Calculated properties

r2SCAN+rVV10 with HSE06 band edges predicts that a film of face-centered cubic Ag(100) on monoclinic ZrO2(110) (remark: this method failed a lab check: a barrier's change between two metals on one substrate) has an electron barrier of 1.82 eV and a hole barrier of 3.38 eV.
r2SCAN+rVV10 with HSE06 band edges gives Pm-3m KMgF3(100) on Fm-3m Li2O(111) a valence offset (film less substrate) of -3.52 eV and a conduction offset (film less substrate) of -0.388 eV.
r2SCAN+rVV10 with HSE06 band edges gives Fm-3m LiBr(110) on I-42d CuInS2(110) a valence offset (film less substrate) of -2.19 eV and a conduction offset (film less substrate) of 2.76 eV.
a dielectric-dependent hybrid + SOC predicts that the junction between β-(AlxGa1−x)2O3 (x = 0.125) and β-AlInxGa1−xO3 (x = 0.25), (010) orientation, at the in-plane lattice constant of β-AlIn0.25Ga0.75O3 has an electron barrier from the first layer into the second of 0.355 eV, a theoretical first layer's gap of 5.32 eV and a theoretical second layer's gap of 5.80 eV.
r2SCAN+rVV10 gives NaCl-type ThP(100) with a NaCl-type ThSe(100) overlayer a work of separation of 1.93 J/m², a shortest distance across of 2.95 Å and a contact potential of -0.193 eV.
r2SCAN+rVV10 with HSE06 band edges gives R-3m RbTmO2(10-14) on Pmc21 InGaN2(010) [wurtzite (10-10)] (remark: 4f levels left out) a valence offset (film less substrate) of -1.48 eV and a conduction offset (film less substrate) of 2.05 eV.
r2SCAN+rVV10 predicts that orthorhombic GeS(100) with a hexagonal BeO(11-20) overlayer, coincidence cell 2 has a work of separation of 0.330 J/m², a shortest distance across of 2.90 Å and an interface dipole of 0.139 eV.
r2SCAN+rVV10 with HSE06 band edges gives Fm-3m NaF(100) on Pa-3 PtP2(110) a valence offset (film less substrate) of -3.87 eV and a conduction offset (film less substrate) of 3.21 eV.